DFT results

PBEsol+DMFT predicts that RuMnAs4 (space group P2/m) has a largest lasting moment of a d shell in the paramagnet of 1.279 μB, a largest instantaneous moment of a d shell of 2.194 μB and a mass enhancement of the quasiparticles of 2.582.